DFT results

Crystal  System  Functional  Remark  Reaction threshold energy from thermochemistry at 0 K [eV]
gas-phase dissociative ionization e⁻ + AlMe2(NEtMe) → AlMe(NEtMe)⁺ + CH3 + 2 e⁻  -  CCSD(T)//ωB97X-D3(BJ)  not checked against measurements  9.50
dissociative ionization of gaseous OCH₂CF₃ into CF₃CHO + H⁺ + 2 e⁻ by electron impact  parent molecule: 2,2,2-trifluoroethoxyl radical  ωB97M-V//ωB97X-D3(BJ)  not checked against measurements  14.51
dissociative ionization of gaseous CH₃CF₂ into CH₃CF + F⁺ + 2 e⁻ by electron impact  parent molecule: 1,1-difluoroethyl radical  PBE0-D3(BJ)//ωB97X-D3(BJ)  not checked against measurements  22.29
the gas-phase dissociative electron attachment e⁻ + NbF4(NHMe) → NbF3(NHMe) + F⁻  -  PBE0-D3(BJ)//ωB97X-D3(BJ)  not checked against measurements  2.02
dissociative electron attachment to gas-phase SiH₃(NCO) producing SiH₃⁻ and NCO  -  B2GP-PLYP-D3(BJ)//ωB97X-D3(BJ)  not checked against measurements  3.82
gas-phase dissociative electron attachment e⁻ + ZnMe(SiMe3) → ZnMe⁻ + SiMe3  -  PBE0-D3(BJ)//ωB97X-D3(BJ)  not checked against measurements  2.03
dissociative electron attachment to gas-phase CF₃CO yielding rearranged CF₂CO⁻ and F  parent molecule: trifluoroacetyl radical  PBE0-D3(BJ)//ωB97X-D3(BJ)  not checked against measurements  2.52
the gas-phase ion-pair formation e⁻ + MoCl2Br → MoClBr⁺ + Cl⁻ + e⁻  -  CCSD(T)//ωB97X-D3(BJ)  not checked against measurements  8.91
gas-phase dissociative ionization e⁻ + Hf(OEt)3 → Hf(OEt)2⁺ + OEt + 2 e⁻  -  PBE0-D3(BJ)//ωB97X-D3(BJ)  not checked against measurements; a structure keeps a stray imaginary mode  10.73
dissociative electron ionisation of an isolated Sc(SH)₃ molecule into Sc(SH)₂⁺, neutral SH and 2 outgoing electrons  -  B2GP-PLYP-D3(BJ)//ωB97X-D3(BJ)  not checked against measurements  10.70
gas-phase dissociative electron attachment e⁻ + InMe3(NMe3) → InMe2(NMe3)⁻ + CH3  -  ωB97M-V//ωB97X-D3(BJ)  not checked against measurements  2.07
dissociative attachment process e + CFClI₂ → F⁻ + CClI₂ in the gas phase  -  r2SCAN-D4//ωB97X-D3(BJ)  not checked against measurements  0.91
gas-phase dissociative electron attachment e⁻ + GaEt → Ga + C2H5⁻  -  B2GP-PLYP-D3(BJ)//ωB97X-D3(BJ)  not checked against measurements  2.74
the gas-phase dissociative ionization e⁻ + AlMe(O2CH) → AlMe⁺ + O2CH + 2 e⁻  -  r2SCAN-D4//ωB97X-D3(BJ)  not checked against measurements  11.80
gas-phase dissociative ionization e⁻ + CHF2CHF → CHF=CHF + F⁺ + 2 e⁻  parent molecule: 1,2,2-trifluoroethyl radical  ωB97M-V//ωB97X-D3(BJ)  not checked against measurements  19.84
dissociative attachment process e + AlBrI → I⁻ + AlBr in the gas phase  -  r2SCAN-D4//ωB97X-D3(BJ)  not checked against measurements  -1.07
gas-phase electron-impact dissociative ionization e + MoF₃Cl → MoF₃⁺ + Cl + 2e  -  ωB97M-V//ωB97X-D3(BJ)  not checked against measurements  12.80
the gas-phase dissociative ionization e⁻ + RuCl2(NH2) → RuCl2⁺ + NH2 + 2 e⁻  -  CCSD(T)//ωB97X-D3(BJ)  not checked against measurements  11.98
electron-induced heterolytic cleavage TaOI₂ → TaI₂⁺ + O⁻ in the gas phase  -  r2SCAN-D4//ωB97X-D3(BJ)  not checked against measurements  14.07
electron-induced heterolytic cleavage NbOF → NbO⁺ + F⁻ in the gas phase  -  r2SCAN-D4//ωB97X-D3(BJ)  not checked against measurements  10.03
gas-phase electron-impact dissociative ionization e + MoOBr₃ → MoBr₃⁺ + O + 2e  -  PBE0-D3(BJ)//ωB97X-D3(BJ)  not checked against measurements  14.52
gas-phase dissociative electron attachment e⁻ + HfCpMe → HfMe + Cp⁻  -  r2SCAN-D4//ωB97X-D3(BJ)  not checked against measurements  2.67
electron-induced heterolytic cleavage YOBr → YBr⁺ + O⁻ in the gas phase  -  ωB97M-V//ωB97X-D3(BJ)  not checked against measurements  11.68
gas-phase dissociative ionization e⁻ + TiF4(NMe3) → TiF4 + NMe3⁺ + 2 e⁻  -  ωB97M-V//ωB97X-D3(BJ)  not checked against measurements  8.69